DFT results

We ran DFT-r2SCAN on the (101) surface plane of tetragonal Ru₂Co₃Al₅ (P4/mmm, no. 123) (d_slab = 11.3 Å) and found that its density of states within about 0.2 eV of the Fermi level is 0.529 states/eV per atom.
When the (001) surface plane of marrite (AgPbAsS₃) (d_slab = 10.9 Å) is calculated with SCAN (remark: doubtful: it includes the strain energy of another functional's geometry), the surface energy is 0.30 J/m2.
When the (112̄0) surface plane of trigonal BaYPt₂P₂ (P3̄m1, no. 164) (d_slab = 10.3 Å) is calculated with HSE12s (remark: doubtful: it includes the strain energy of another functional's geometry), the surface energy is 1.17 J/m2.
When orthorhombic RuCo₂Ni₂Al₅ (Amm2, no. 38) is calculated with DFT-PBEsol, the volume is 11.9 Å³/atom.
When the (100) surface plane of tetragonal Ag₂CdSiS₄ (I4̄2m, no. 121) (d_slab = 13.8 Å) is calculated with DFT (LDA), the ionization potential is 6.14 eV.
When orthorhombic VMoNi₁₄ (Imm2, no. 44) is calculated with WC (remark: doubtful: it includes the strain energy of another functional's geometry), the formation energy is -0.06 eV/atom.
We ran DFT-HSE06 on Cr incorporated on the Mo sublattice (CrMo) (site 2 of 2) in trigonal HfNb₃Mo₂N₆ (P3m1, no. 156) (substituted fraction x = 1/8) and found that its density of states within about 0.4 eV of the Fermi level is 0.224 states/eV per atom, its spin polarisation near the Fermi level is -7.56 %, its net spin moment of the cell is 1.897 μB and its largest spin moment on one atom is 2.739 μB.
We ran DFT-r2SCAN on ZrTiO4 (P4/nbm) and found that its density is 5.320 g/cm³, its mean distance to the nearest neighbour is 1.923 Å, its lattice constant a is 5.094 Å, its lattice constant c is 4.886 Å and its mean distance from Zr to its 8 nearest neighbours is 2.202 Å. Experimentally, ZrTiO4 (orthorhombic, Pbcn) has a density of 5.15 g/cm³ (theoretical density from unit cell).
When tetragonal Co₂CuAl₃ (P4/mmm, no. 123) is calculated with DFT-r2SCAN, the volume is 11.8 Å³/atom.
When Sc incorporated on the Zr sublattice (ScZr) in orthorhombic Cs₂Cu₂ZrTe₄ (C222, no. 21) (substituted fraction x = 1/4) is calculated with DFT-r2SCAN, the substitution energy is 0.29 eV.
We ran DFT (LDA) on the (100) surface of MgAgZn2 (I-4m2) (4.1 Å film) (remark: doubtful: it includes the strain energy of another functional's geometry) and found that its surface energy is 0.97 J/m2.
We ran rVV10 on As substituting for Se (site 3 of 4) in Hf3TiSe4Te4 (P3m1) (1 in 12) and found that its substitution energy is 1.49 eV.
When tetragonal In₄P₂AsSb (P4̄m2, no. 115) is calculated with HSEsol, the computed widest gap near the Fermi level is 0.575 eV and the computed gap between filled and empty levels is 0.575 eV.
When the (100) surface plane of monoclinic MnAu₆Ag₂ (C2/m, no. 12) (d_slab = 8.6 Å) is calculated with DFT-PBEsol, the work function is 4.79 eV.
When orthorhombic Zr₃Pt₂PdAlIn₂ (Amm2, no. 38) is calculated with DFT-r2SCAN, the density is 10.02 g/cm³, the mean distance to the nearest neighbour is 2.687 Å, the lattice constant a is 3.628 Å, the lattice constant b is 12.86 Å, the lattice constant c is 7.301 Å and the mean distance from Pt to its 9 nearest neighbours is 2.841 Å.
When tetragonal Nb₄Ir₅ (I4/mmm, no. 139) is calculated with MACE-MPA-0 (machine-learned potential), the volume is 16.1 Å³/atom.
When RbScS2O8 (P-3) is calculated with DD-RSH-CAM, the computed widest gap near the Fermi level is 9.882 eV and the computed gap between filled and empty levels is 9.882 eV.
When monoclinic Hf₄Zr₃C₃N₄ (Cm, no. 8) is calculated with DFT-r2SCAN, the lattice constant a is 5.641 Å, the lattice constant b is 3.257 Å and the lattice constant c is 18.70 Å.
When a neutral vanadium-on-Li antisite defect in tetragonal LiVN₂ (I4̄2d, no. 122) (40-atom cell, chemical potentials of the pure elements) is calculated with r²SCAN+rVV10, the formation energy is 0.15 eV.
When the (112̄0) surface plane of hexagonal indium bismuthide (InBi) (P6₃mc, no. 186) (d_slab = 7.1 Å) is calculated with WC, the computed band gap is 0.52 eV.
When Pt2Co3NiCu2Ru8 (I4mm) is calculated with DFT-PBEsol, the magnetic moment is 0.23 μB/atom.
We ran DFT (LDA) on a (100) thin film of PdZrSb₂ (roughly 8 angstroms thick, using the ordered phase's crystallographic axes, outermost antimony atoms replaced by arsenic) and found that its work function is 4.52 eV.
When rhombohedral Mg₆Ga₅N (R3̄c, no. 167) is calculated with DFT-r2SCAN, the density of states within about 0.4 eV of the Fermi level is 0.253 states/eV per atom.
When W substituting for Ta in TaMnGe (P-62m) (1 in 9) is calculated with DFT-PBEsol (remark: doubtful), the density of states within about 0.4 eV of the Fermi level is 0.601 states/eV per atom, the spin polarisation near the Fermi level is 1.70 %, the net spin moment of the cell is 3.127 μB and the largest spin moment on one atom is 1.859 μB.